DFT results

Q: What does rev-vdW-DF2 give for NbMoS3Se in P3m1 (+2.4% biaxial strain in the (10-10) plane, other dimensions held)?
A: The electronic DOS in a window of about ±0.2 eV centered on the Fermi energy is 0.478 states/eV per atom, the strain energy is 7.552 meV/atom and the mean in-plane stress (negative in compression) is 2.683 GPa.

Q: What does DFT-PBEsol give for Na4Mg2SeS3 in Fmm2 (+4.5% uniaxial strain along [010], other dimensions held)?
A: The average nearest-neighbor distance is 2.657 Å, the minimum distance from Mg to its nearest neighbors is 2.554 Å and the longest Mg bond length in the first coordination shell is 2.709 Å.

Task: estimate the DFT-r2SCAN result for MgCd4O5 in R3m (remark: doubtful: it includes the strain energy of another functional's geometry).
Answer: formation energy -1.48 eV/atom

Task: estimate the HSE06@PBE result for As5 Ga6 P1 in P3m1, #156.
Answer: calculated E_g^dir 1.062 eV